DFT results

With r²SCAN, we obtain for F_O (3-fold site) in Na₂CoSnO₄ (space group P2/m) (1 in 16) a substitution energy E_sub of 0.1 eV. With MS-B86bl, we obtain for Ni substituting for Cu in AuCu2InSn4 (space group P-3m1) (1 in 8) (remark: doubtful: it includes the strain energy of another functional's geometry) a substitution energy E_sub of -0.5 eV.